Q: What does GW (G₀W₀@r2SCAN) give for montebrasite (LiHAlPO5)?
A: The calculated width of the largest electronic gap close to EF is 9.035 eV and the calculated energy of the lowest unoccupied state relative to the highest occupied state is 9.035 eV.

Q: What does optPBE-vdW give for a neutral Pt vacancy (site 2 of 5) in TaVPt14 [P4/mmm] (32-atom cell, from the pure elements) (remark: doubtful: it includes the strain energy of another functional's geometry)?
A: The formation enthalpy is 0.30 eV.

Q: What does r²SCAN give for substitutional selenium on the arsenic site (Se_{As}) (site 3 of 3) in Sc6PAs5 [C2/m] (on 1 of 20 sublattice sites)?
A: The density of states N(E) averaged over approximately EF ± 0.4 eV is 0.127 states/eV per atom.

Q: What does r²SCAN give for substitutional nickel on the rhodium site (Ni_{Rh}) in ScRhTe [F-43m] (on 1 of 8 sublattice sites)?
A: The unit cell dimension a is 6.262 angstrom, the average distance from the dopant site to its 8 nearest neighbors is 2.685 angstrom and the relative variation of the volume per atom is -0.672 %.

Q: What does r2SCAN+D3(BJ) give for the neutral nitrogen interstitial (N_{i}) in Ca3IrSn3 [P-1] (28-site supercell, all Δμ = 0 relative to the elemental phases) (remark: doubtful: it includes the strain energy of another functional's geometry)?
A: The formation enthalpy is 0.19 eV.

Q: What does PBEsol give for K4Li2AsSb [Amm2] (remark: doubtful)?
A: The one-third of the trace of the high-frequency dielectric tensor is 6.739 and the directionally averaged long-wavelength refractive index is 2.596.

Task: estimate the r²SCAN result for a neutral nickel vacancy defect (Vac_{Ni}) in RuPtNiAl3 [P4mm] (24-atom supercell).
Answer: mean radial displacement of the defect's first coordination shell (positive outward) -0.018 angstrom and maximum host-atom displacement 0.064 angstrom

Q: What does r²SCAN give for substitutional germanium on the aluminum site (Ge_{Al}) (site 3 of 3) in NbIr4Al5 [P4/mmm] (on 1 of 20 sublattice sites)?
A: The unit cell dimension a is 2.956 angstrom, the length of lattice vector c is 16.14 angstrom, the average distance from the dopant site to its 8 nearest neighbors is 2.588 angstrom and the relative variation of the volume per atom is 0.383 %.

Task: estimate the r²SCAN result for Ag12Zn3Sn [P4/mmm].
Answer: density of states N(E) averaged over approximately EF ± 0.4 eV 0.272 states/eV per atom

Q: What does r2SCAN+SOC give for substitutional copper on the silicon site (Cu_{Si}) in Ta2Si (ditantalum silicide) [I4/mcm] (on 1 of 8 sublattice sites)?
A: The density of states N(E) averaged over approximately EF ± 0.4 eV is 0.510 states/eV per atom.

Q: What does EAM (force field) give for a (110) slab of Ti4Co5Cu [P4/mmm] (film thickness 8.4 Å)?
A: The specific surface energy is 1.70 J/m2.

Task: estimate the r2SCAN+rVV10 result for a (110) slab of ScNbCo2Sb2 [Pmn21] (film thickness 11.3 Å).
Answer: calculated lowest direct bandgap 0.179 eV

Task: estimate the HSE06 result for a neutral Se vacancy in a sheet of HfSeHBr (36-atom cell) (remark: doubtful).
Answer: ionization potential (IP) 5.43 eV

Q: What does r²SCAN give for the (101) surface of Zr2TiO6 [P42/mnm] (8.5 Å film)?
A: The ionization potential (IP) is 8.08 eV.

Q: What does optB88-vdW give for a neutral V-on-Ta antisite in Ta2VW3 [P4/mmm] (24-atom cell, from the pure elements) (remark: doubtful: it includes the strain energy of another functional's geometry)?
A: The formation enthalpy is 0.15 eV.

Task: estimate the r²SCAN result for a (100) slab of Au3InSb2 [I4/mmm] (film thickness 7.9 Å).
Answer: mean distance to the closest neighbouring atom 2.761 angstrom, geometric slab thickness excluding atomic radii 6.279 angstrom and shortest nearest-neighbor distance 2.717 angstrom